Relaxed structures from a DFT study of Ta on Hf's site next to interstitial H in HfO2 (Pca21)

They can include metastable forms, forms that only their symmetry keeps from distorting, and reference structures, such as a clean host or a free molecule. Many lattices were held, and may come from another functional. Learned potentials proposed many of the starting structures, and made any amorphous part.

A supercell with the defect (1 H, 31 Hf, 64 O and 1 Ta atoms, charge -2), relaxed in r2SCAN:
97
Lattice="10.4922 0 0 0 5.0301 10.1176 5.2461 -10.0602 0" pbc="T T T"
Hf 5.428 -8.865 0.008
Hf 8.058 -6.192 0.004
Hf 10.684 -3.875 0.017
Hf 2.803 -1.178 0.021
Hf 8.071 -1.187 0
O 4.039 -4.847 1.248
O 4.029 0.202 1.222
O 6.64 -5.239 1.279
O 11.921 -5.227 1.285
O 9.297 -4.862 1.276
O 1.404 -0.19 1.28
O 6.63 -0.242 1.261
O 9.275 0.179 1.251
O 11.168 -7.897 1.673
O 5.906 -7.893 1.84
O 8.551 -7.194 1.805
O 13.828 -7.22 1.767
O 11.185 -2.867 1.826
O 3.311 -2.186 1.818
O 5.91 -2.891 1.863
O 8.555 -2.159 1.856
Hf 7.655 1.149 2.445
Hf 7.674 -3.866 2.524
Hf 10.315 -1.172 2.527
Hf 2.442 1.183 2.542
Hf 10.337 -6.277 2.575
Hf 5.027 -6.193 2.556
Hf 12.945 -3.87 2.568
Hf 5.047 -1.152 2.571
O 3.669 0.026 3.66
O 6.441 -5.239 3.808
O 11.645 -5.188 3.838
O 3.806 -4.862 3.808
O 9.055 -4.862 3.793
O 1.13 -0.173 3.809
O 6.424 -0.087 3.849
O 9.028 0.214 3.773
O 12.287 -7.736 3.994
O 9.701 -7.337 4.266
O 7.157 -2.862 4.345
O 12.402 -2.831 4.338
O 9.773 -2.149 4.349
O 7.112 -7.887 4.354
O 14.948 -7.207 4.419
O 4.548 -2.186 4.371
Hf 8.056 -6.22 5.047
Hf 8.018 -1.159 5.034
Hf 2.792 -1.139 5.048
Hf 5.393 -3.882 5.064
Hf 10.662 -3.827 5.082
Hf 10.629 1.175 5.059
Hf 13.17 -6.332 5.211
Ta 5.776 1.44 5.34
H 11.235 -6.91 5.777
O 4.067 0.256 6.237
O 6.671 -5.223 6.327
O 9.295 -4.85 6.304
O 14.544 -4.837 6.343
O 6.627 -0.237 6.337
O 11.9 -0.167 6.323
O 9.262 0.194 6.311
O 11.948 -5.07 6.378
O 5.942 -2.87 6.897
O 11.21 -2.81 6.889
O 8.568 -2.163 6.853
O 3.342 -2.116 6.881
O 0.678 2.166 6.898
O 3.324 2.884 6.881
O 8.516 2.978 7.104
O 5.725 1.868 7.454
Hf 10.346 -6.231 7.604
Hf 15.596 -6.178 7.62
Hf 7.703 -3.85 7.581
Hf 13.002 -3.81 7.611
Hf 5.081 -1.12 7.552
Hf 10.317 -1.145 7.586
Hf 2.477 1.172 7.564
Hf 7.676 1.183 7.604
O 9.11 -4.866 8.803
O 3.852 0.193 8.832
O 11.757 -5.263 8.854
O 6.489 -5.217 8.865
O 14.374 -4.81 8.871
O 6.517 -0.27 8.882
O 11.739 -0.209 8.855
O 9.138 0.203 8.858
O 7.199 -2.894 9.433
O 12.43 -2.878 9.409
O 4.554 -2.16 9.384
O 9.779 -2.188 9.357
O 1.949 2.151 9.398
O 4.565 2.922 9.504
O 9.85 2.891 9.473
O 7.243 2.1 9.56
Hf 10.654 -3.887 10.064
Hf 13.301 -1.169 10.114
Hf 5.443 1.179 10.088

A supercell with the defect (1 H, 31 Hf, 64 O and 1 Ta atoms, charge -2), relaxed in HSE06:
97
Lattice="10.4922 0 0 0 5.0301 10.1176 5.2461 -10.0602 0" pbc="T T T"
Hf 5.426 -8.861 0.014
Hf 8.057 -6.192 0.01
Hf 13.302 -6.203 0.003
Hf 10.683 -3.873 0.023
Hf 2.805 -1.182 0.028
Hf 8.069 -1.189 0.008
O 4.042 0.188 1.223
O 6.657 -5.226 1.284
O 11.936 -5.212 1.283
O 4.054 -4.86 1.251
O 9.31 -4.874 1.277
O 1.414 -0.18 1.283
O 6.643 -0.228 1.266
O 9.286 0.171 1.256
O 11.177 -7.887 1.669
O 5.913 -7.881 1.827
O 8.558 -7.207 1.795
O 13.834 -7.229 1.76
O 11.192 -2.856 1.813
O 3.319 -2.198 1.807
O 8.563 -2.169 1.844
O 5.919 -2.88 1.851
Hf 7.674 -3.861 2.534
Hf 10.314 -1.176 2.535
Hf 2.438 1.186 2.548
Hf 7.657 1.152 2.457
Hf 10.332 -6.282 2.584
Hf 5.026 -6.196 2.564
Hf 12.943 -3.866 2.574
Hf 5.046 -1.154 2.578
O 3.65 0.008 3.653
O 6.425 -5.227 3.812
O 11.63 -5.176 3.833
O 3.792 -4.873 3.81
O 9.038 -4.874 3.794
O 1.115 -0.161 3.812
O 9.016 0.199 3.776
O 6.413 -0.079 3.854
O 12.286 -7.731 3.998
O 7.106 -7.876 4.341
O 9.7 -7.335 4.264
O 7.149 -2.85 4.335
O 12.393 -2.821 4.327
O 9.764 -2.162 4.338
O 14.943 -7.22 4.406
O 4.54 -2.198 4.359
Hf 8.019 -1.164 5.043
Hf 8.058 -6.225 5.055
Hf 5.394 -3.878 5.074
Hf 10.665 -3.825 5.091
Hf 2.793 -1.144 5.055
Hf 10.63 1.179 5.068
Hf 13.173 -6.334 5.211
Ta 5.782 1.441 5.348
H 11.238 -6.902 5.773
O 4.078 0.242 6.24
O 6.685 -5.212 6.332
O 9.309 -4.86 6.306
O 14.559 -4.848 6.347
O 6.637 -0.23 6.344
O 11.913 -0.157 6.326
O 9.274 0.184 6.313
O 11.964 -5.063 6.374
O 8.578 -2.174 6.844
O 5.952 -2.861 6.887
O 11.219 -2.8 6.877
O 3.354 -2.13 6.87
O 0.688 2.176 6.886
O 3.331 2.874 6.872
O 8.529 2.966 7.083
O 5.729 1.874 7.445
Hf 10.342 -6.236 7.612
Hf 15.597 -6.183 7.627
Hf 7.704 -3.846 7.59
Hf 13.003 -3.809 7.616
Hf 5.082 -1.121 7.558
Hf 10.318 -1.149 7.594
Hf 2.479 1.175 7.572
Hf 7.672 1.189 7.606
O 9.099 -4.875 8.807
O 3.843 0.183 8.835
O 11.745 -5.253 8.856
O 6.477 -5.206 8.869
O 14.362 -4.821 8.874
O 6.507 -0.26 8.89
O 11.728 -0.199 8.857
O 9.125 0.193 8.859
O 9.772 -2.198 9.348
O 7.19 -2.884 9.423
O 12.422 -2.868 9.396
O 4.546 -2.17 9.374
O 1.941 2.162 9.386
O 7.234 2.114 9.545
O 4.554 2.911 9.492
O 9.84 2.881 9.462
Hf 10.654 -3.882 10.073
Hf 5.446 1.184 10.099

A supercell with the defect (1 H, 31 Hf, 64 O and 1 Ta atoms, charge -2), relaxed in PBEsol:
97
Lattice="10.4922 0 0 0 5.0301 10.1176 5.2461 -10.0602 0" pbc="T T T"
Hf 5.429 -8.863 0.006
Hf 8.061 -6.191 0.005
Hf 10.686 -3.877 0.017
Hf 2.806 -1.178 0.017
O 4.027 0.201 1.226
O 6.637 -5.242 1.283
O 11.918 -5.232 1.291
O 9.297 -4.864 1.283
O 4.036 -4.847 1.251
O 1.402 -0.194 1.284
O 6.627 -0.249 1.266
O 9.274 0.179 1.255
O 11.166 -7.903 1.673
O 5.905 -7.896 1.839
O 8.551 -7.193 1.807
O 13.829 -7.219 1.766
O 11.187 -2.871 1.826
O 3.314 -2.187 1.815
O 5.91 -2.895 1.861
O 8.556 -2.159 1.852
Hf 7.654 1.146 2.44
Hf 7.674 -3.868 2.523
Hf 10.314 -1.173 2.524
Hf 2.44 1.18 2.539
Hf 10.339 -6.279 2.575
Hf 5.025 -6.192 2.556
Hf 12.946 -3.875 2.567
Hf 5.045 -1.152 2.569
O 3.672 0.029 3.663
O 6.447 -5.242 3.812
O 11.651 -5.196 3.846
O 3.815 -4.856 3.811
O 9.06 -4.863 3.798
O 1.132 -0.177 3.813
O 9.03 0.216 3.776
O 6.424 -0.082 3.857
O 12.282 -7.739 3.99
O 9.703 -7.341 4.274
O 7.155 -2.861 4.34
O 12.401 -2.836 4.336
O 9.772 -2.149 4.346
O 7.112 -7.889 4.352
O 14.946 -7.204 4.416
O 4.546 -2.183 4.37
Hf 8.056 -6.219 5.047
Hf 8.02 -1.156 5.032
Hf 2.788 -1.139 5.045
Hf 5.393 -3.884 5.06
Hf 10.662 -3.83 5.079
Hf 10.627 1.176 5.058
Hf 13.167 -6.34 5.219
Ta 5.775 1.439 5.331
H 11.244 -6.898 5.768
O 4.068 0.263 6.233
O 6.666 -5.223 6.331
O 9.289 -4.846 6.308
O 14.538 -4.834 6.348
O 6.626 -0.231 6.338
O 11.899 -0.168 6.328
O 9.263 0.194 6.317
O 11.939 -5.075 6.388
O 5.941 -2.868 6.894
O 11.212 -2.812 6.886
O 8.568 -2.159 6.851
O 3.34 -2.11 6.88
O 0.677 2.165 6.896
O 3.32 2.888 6.881
O 8.513 2.983 7.115
O 5.727 1.871 7.436
Hf 5.079 -1.113 7.547
Hf 10.346 -6.228 7.6
Hf 15.594 -6.175 7.619
Hf 7.701 -3.848 7.578
Hf 13.002 -3.808 7.61
Hf 10.317 -1.145 7.585
Hf 2.475 1.174 7.562
Hf 7.679 1.182 7.606
O 9.109 -4.866 8.807
O 3.854 0.196 8.834
O 11.759 -5.263 8.86
O 6.49 -5.216 8.869
O 14.375 -4.807 8.876
O 6.518 -0.268 8.884
O 11.74 -0.211 8.86
O 9.139 0.204 8.864
O 7.199 -2.894 9.432
O 12.429 -2.88 9.41
O 4.554 -2.156 9.379
O 9.778 -2.189 9.355
O 1.949 2.149 9.396
O 4.567 2.92 9.497
O 9.852 2.892 9.473
O 7.24 2.099 9.553
Hf 10.655 -3.891 10.062
Hf 13.303 -1.168 10.111
Hf 5.444 1.177 10.089
Hf 8.073 3.843 10.114

A supercell with the defect (1 H, 31 Hf, 64 O and 1 Ta atoms, charge -2), relaxed in RPBE:
97
Lattice="10.4922 0 0 0 5.0301 10.1176 5.2461 -10.0602 0" pbc="T T T"
Hf 5.432 -8.865 0.001
Hf 10.687 -3.877 0.009
Hf 2.805 -1.175 0.01
O 4.018 -4.83 1.244
O 4.011 0.221 1.22
O 9.261 0.191 1.242
O 6.617 -5.259 1.27
O 11.902 -5.245 1.284
O 9.28 -4.845 1.272
O 6.612 -0.263 1.251
O 1.392 -0.205 1.273
O 11.154 -7.913 1.68
O 8.535 -7.171 1.822
O 13.818 -7.206 1.781
O 11.172 -2.888 1.848
O 3.296 -2.168 1.837
O 5.893 -7.914 1.863
O 5.894 -2.913 1.885
O 8.538 -2.138 1.878
Hf 7.652 1.14 2.427
Hf 5.025 -6.19 2.548
Hf 7.674 -3.871 2.512
Hf 10.317 -1.169 2.515
Hf 2.449 1.18 2.535
Hf 10.339 -6.271 2.563
Hf 12.948 -3.877 2.563
Hf 5.047 -1.15 2.561
O 3.708 0.062 3.673
O 6.465 -5.261 3.8
O 11.667 -5.211 3.843
O 3.832 -4.843 3.802
O 9.081 -4.845 3.788
O 1.154 -0.191 3.801
O 6.44 -0.104 3.838
O 9.047 0.235 3.765
O 12.286 -7.753 3.996
O 9.699 -7.342 4.267
O 14.956 -7.187 4.443
O 7.173 -2.883 4.362
O 12.419 -2.849 4.358
O 4.564 -2.165 4.39
O 9.79 -2.127 4.365
O 1.876 2.157 4.375
Hf 8.059 -6.216 5.037
Hf 5.392 -3.889 5.048
Hf 8.018 -1.155 5.018
Hf 2.795 -1.131 5.033
Hf 10.628 1.173 5.047
Hf 10.663 -3.829 5.069
Hf 13.159 -6.35 5.223
Ta 5.765 1.44 5.334
H 11.219 -6.907 5.778
O 4.054 0.28 6.228
O 6.652 -5.238 6.318
O 9.276 -4.833 6.297
O 14.522 -4.826 6.335
O 6.615 -0.241 6.322
O 11.884 -0.181 6.316
O 9.244 0.212 6.304
O 11.923 -5.083 6.381
O 5.923 -2.886 6.914
O 11.194 -2.829 6.908
O 3.321 -2.091 6.897
O 8.551 -2.141 6.867
O 11.15 2.147 6.92
O 3.307 2.903 6.899
O 8.492 3 7.147
Hf 5.078 -1.118 7.544
O 5.712 1.859 7.463
Hf 10.352 -6.227 7.59
Hf 15.596 -6.172 7.61
Hf 7.702 -3.851 7.566
Hf 13.001 -3.81 7.601
Hf 10.315 -1.14 7.573
Hf 2.474 1.17 7.553
Hf 7.678 1.18 7.599
O 11.775 -5.277 8.848
O 9.123 -4.853 8.794
O 11.751 -0.224 8.849
O 3.861 0.204 8.829
O 6.505 -5.23 8.857
O 14.391 -4.792 8.864
O 6.53 -0.284 8.868
O 9.153 0.221 8.852
O 7.216 -2.91 9.448
O 12.446 -2.899 9.427
O 9.793 -2.171 9.37
O 4.57 -2.14 9.401
O 1.967 2.133 9.416
O 4.587 2.942 9.526
O 9.871 2.912 9.497
O 7.26 2.074 9.585
Hf 10.655 -3.892 10.051
Hf 8.061 -1.159 10.113
Hf 13.3 -1.168 10.106
Hf 5.439 1.174 10.081
Hf 8.073 3.843 10.103
